{"compound": "NiRhScZn", "space_group": "F-43m, No. 216", "method": "r²SCAN", "wavelength (dip in reflectance) [nm]": 450, "reflectance (dip in reflectance) [%]": 42}
{"compound": "Ca2Ge4Pd3Sn", "space_group": "P-4m2, No. 115", "method": "r²SCAN", "colour CIELAB (L*)": 76, "colour CIELAB (a*)": 5, "colour CIELAB (b*)": 5, "colour CIELAB (C*)": 7}